1. TlCrO2Cl2 (space group Pmm2), spins ferromagnetic: SCAN+rVV10 net spin moment 0.5 μB/atom
2. K2Sb2TeSe3 (space group P1): GGA-PBEsol ΔHf -0.6 eV per atom
3. PtZrSe3Te (space group Pm), under uniaxial strain of +1.5% in the [001] direction: rev-vdW-DF2 DOS near EF (about ±0.2 eV) 0.232 states/eV per atom, strain-induced change in total energy 1.195 meV/atom, uniaxial stress (tension positive) 1.098 GPa
4. MgCdZn4Se6 (space group P3m1): GGA-PBEsol conduction-band effective mass 0.09 m₀